formula; space group; theory; result
CaLaPd2Al4; Amm2; DFT-r2SCAN; "absolute value of eQV_zz/h at the lanthanum nucleus 65.6 MHz; maximum lanthanum nuclear quadrupole resonance (NQR) frequency 13.3 MHz"
Sr8In2Ge; C2/m; DFT-r2SCAN; "absolute value of eQV_zz/h at the germanium nucleus 17.6 MHz; maximum germanium nuclear quadrupole resonance (NQR) frequency 2.87 MHz"
KMgGaF6; Imma; DFT-r2SCAN; "absolute value of eQV_zz/h at the magnesium nucleus 6.87 MHz; maximum magnesium nuclear quadrupole resonance (NQR) frequency 2.04 MHz; Vzz(Ga) 4.60 ×10²¹ V/m²; quadrupole asymmetry parameter for gallium 0.23; absolute value of eQV_zz/h at the gallium nucleus 19.0 MHz; maximum gallium nuclear quadrupole resonance (NQR) frequency 9.59 MHz"
La4Ag3O4S4; I-42m; DFT-r2SCAN; "absolute value of eQV_zz/h at the sulfur nucleus 9.76 MHz; maximum sulfur nuclear quadrupole resonance (NQR) frequency 4.91 MHz"
CsIn2PuCl6; C2; r2SCAN+U; "absolute value of eQV_zz/h at the indium nucleus 137 MHz; maximum indium nuclear quadrupole resonance (NQR) frequency 22.7 MHz"
ScAs; P63/mmc; DFT-r2SCAN; "absolute value of eQV_zz/h at the arsenic nucleus 3.84 MHz; maximum arsenic nuclear quadrupole resonance (NQR) frequency 1.92 MHz"
Pd2Pt3Cu2; C2/m; DFT-r2SCAN; "absolute value of eQV_zz/h at the copper nucleus 7.81 MHz; maximum copper nuclear quadrupole resonance (NQR) frequency 3.96 MHz"
Ta4CoAl; P4/mcc; DFT-r2SCAN; "absolute value of eQV_zz/h at the cobalt nucleus 29.9 MHz; maximum cobalt nuclear quadrupole resonance (NQR) frequency 6.40 MHz; Vzz(Al) 0.71 ×10²¹ V/m²; quadrupole asymmetry parameter for aluminum 0.00; absolute value of eQV_zz/h at the aluminum nucleus 2.53 MHz; maximum aluminum nuclear quadrupole resonance (NQR) frequency 0.759 MHz"